First-principles data

When Si–Si bond cleavage in the SiGe cluster model SiH2(OH)-Si(SiH3)2GeH3 by HF2⁻ in aqueous solution (3 additional explicit H₂O, etchant at 1 mol L⁻¹, associative reaction path) is calculated with r²SCAN-D4/SMD//B3LYP-D4 (remark: this method missed its lab check), the Gibbs energy of the first intermediate relative to the separated reactants (adduct, 25 °C) is 31.9 kJ/mol, the Gibbs energy of the second intermediate relative to the separated reactants (with the bond broken and a new group on the center, 25 °C) is 16.2 kJ/mol and the Gibbs energy of the third transition state relative to the separated reactants (H transfer, 25 °C) is 20.7 kJ/mol.
We ran r²SCAN molecular dynamics on one impact of a neutral 25 eV Ar atom on Si0.5Ge0.5(100)-(2×1):Cl surface with one Cl bonded to each dimer atom (normal incidence, aimed 0.1 Å from the highest Si atom, on a line passing 0.64 Å from an Cl 1.9 Å above the top and 0.10 Å from an Si at the top, slab at 0 K) (remark: one trajectory, not a mean) and found that its kinetic energy of the atoms that stay (at the run's end, after 702 fs) is 3.36 eV, its gain in potential energy (at the run's end, after 702 fs) is 9.49 eV and its energy carried off by the damping that stands for the surrounding solid (at the run's end, after 702 fs) is 9.93 eV.
When an adsorbed V monomer on clean W2N(001) in the tetragonal β-Mo2N-type phase is calculated with rev-vdW-DF2 (remark: the adatom is metastable, as it's lower once it enters or rearranges the surface; functionals disagree on its spin; the surface is metastable, as it has a lower form), the distance to the nearest W atom (at its lowest site) is 2.50 Å, the height above the clean surface's outermost atom (at its lowest site) is 1.15 Å, the Bader charge (at its lowest site) is 0.40 e and the magnitude of its Hirshfeld spin moment (at its lowest site) is 0.00 μB.
We ran r²SCAN+rVV10 on rev-vdW-DF2 geometries on an ordered monolayer of the amine C10H6F17N (R-NH2 → RNH2*, R = 1H,1H,2H,2H-perfluorodecyl) on clean rutile SnO2(110) (packing density 3.11 molecules/nm², 2 per supercell) (remark: not checked against measurements; sensitive to the slab's thickness) and found that its reaction energy per molecule (from the uncoated surface and the gas, negative if favourable) is -2.75 eV.